Ca2Pd6B (P4/mmm)
functional: r2SCAN
interband ε_2 at 3 eV: 9.7
interband ε_2 at 5 eV: 5.2